First-principles data

[r2SCAN with HSE06's shift] amorphous Hf80Al20 oxynitride with 25% N (remark: a learned potential made the glass): calculated optical gap E_opt from Tauc extrapolation = 4.05 eV, index of refraction at 633 nm = 2.203
[r2SCAN+D3] amorphous Ge₃₂Te₅₁.₇S₁₆.₃ (remark: a learned potential made the glass): calculated energy gap excluding band tails = 1.16 eV
[r2SCAN+rVV10] amorphous Si₀.₆₆Ca₀.₂₁Y₀.₁₃O₁.₀₇N₀.₄₃₇ (remark: a learned potential made the glass): material density = 3.133 g/cm³, modulus of elasticity = 104 GPa, average cation coordination number = 4.77, mean bond distance = 1.999 Å, formation energy per atom = -2.60 eV atom⁻¹
[a learned potential] amorphous Si70La30 oxide: mass density ρm = 3.531 g/cm³, number density of atoms = 66.66 atoms/nm³, average cation coordination number = 4.871